First-principles data

| Formula | Symmetry | Theory | Result |
|---|---|---|---|
| SnAu<sub>5</sub>Ca<sub>6</sub> | Immm | r²SCAN | reflectance at 450 nm 30 %; reflectance at 550 nm 65 %; reflectance at 633 nm 76 %; reflectance at 650 nm 77 % |
| FeCuP<sub>2</sub>O<sub>7</sub> | P1 | HSE | calculated direct band gap 0.72 eV |